[PBEsol] Ni3Co [I4/mmm]: ΔHf = 0.00 eV/atom
[PBEsol] Ni3Si [Fm-3m]: ΔHf = -0.44 eV/atom [experimental value: Ni3Si (L12, Pm-3m): formation enthalpy = -148.5 kJ/mol, or -0.3848 eV/atom]
[HSE06] ZrNb [Pmm2]: ΔHf = 0.15 eV/atom
[r2SCAN] Ni9Mn2Hf [I4/mmm], ordered I4/mmm structure with 56% unlike-atom pairs: ΔHf = -0.26 eV/atom
[SCAN+rVV10] Al13C2 [R-3m]: ΔHf = 0.20 eV/atom
[HSE06] MnCoSe2 [P-4m2] (remark: doubtful: it includes the strain energy of another functional's geometry): ΔHf = -0.59 eV/atom
[TM] Ni5PtCoFe [Pmm2] (remark: doubtful: it includes the strain energy of another functional's geometry): ΔHf = -0.06 eV/atom
[r2SCAN+D3(BJ)] Ti3ZrS8 [R-3m]: ΔHf = -1.63 eV/atom
[PET-OMat-S (machine-learned potential)] Fe2YC2 [I4/mmm]: ΔHf = -0.28 eV/atom
[PBEsol] Ge3Si5 [Pmm2]: ΔHf = 0.02 eV/atom
[LDA] Hg4PbMg2Se7 [R3m] (remark: doubtful: it includes the strain energy of another functional's geometry): ΔHf = -0.49 eV/atom
[PBEsol] ZnMgO2 [Cm]: ΔHf = -2.10 eV/atom
[PBEsol] SnMg5STeSe4 [Cm]: ΔHf = -1.04 eV/atom
[HSE06] Ga2Cd2O5 [R3m]: ΔHf = -1.42 eV/atom
[MS-PBEl] CrGeO3 [Pmma], FM ordering (remark: doubtful: it includes the strain energy of another functional's geometry): ΔHf = -1.55 eV/atom
[r2SCAN] Sr4As2ClBr [Imma]: ΔHf = -1.88 eV/atom
[MACE-MPA-0 (machine-learned potential)] CdBaSb2 [P4/nmm]: ΔHf = -0.61 eV/atom
[PBEsol] Hg2Cd5STe6 [Cm]: ΔHf = -0.31 eV/atom
[HSE06] Co3Rh [P-6m2]: ΔHf = -0.06 eV/atom
[HSE06] K2GaH5 [P4/mmm]: ΔHf = -0.12 eV/atom
[SevenNet-0 (machine-learned potential)] Be4CsAs2P [C2/m]: ΔHf = -0.27 eV/atom
[PBEsol] Zr7Hf [Immm]: ΔHf = 0.01 eV/atom
[r2SCAN] SnCdAg2Se2Te2 [Ama2]: ΔHf = -0.25 eV/atom
[PET-OMat-S (machine-learned potential)] SmNaTl2Cl6 [Fm-3m]: ΔHf = -1.84 eV/atom
[LDA] TlSe-type GaInSe2 [I4/mcm], relaxed from P4/ncc (remark: doubtful: it includes the strain energy of another functional's geometry): ΔHf = -0.48 eV/atom
[r2SCAN+SOC] WZr2Ge6 [C222]: ΔHf = -0.29 eV/atom
[r2SCAN+rVV10] InSbTe2 [R3m]: ΔHf = -0.15 eV/atom
[PBEsol] Ga2HgS2Se2 [P1]: ΔHf = -0.53 eV/atom
[r2SCAN+rVV10] ZnNiY2 [P4/mmm]: ΔHf = -0.37 eV/atom
[HSE06] FeGeAl [I4mm] (remark: doubtful: it includes the strain energy of another functional's geometry): ΔHf = 0.09 eV/atom
[PET-OMat-S (machine-learned potential)] Zn3SnSe4 [I4/mmm]: ΔHf = -0.39 eV/atom
[MS-B86bl] AlGa3PSb3 [R3m] (remark: doubtful: it includes the strain energy of another functional's geometry): ΔHf = -0.17 eV/atom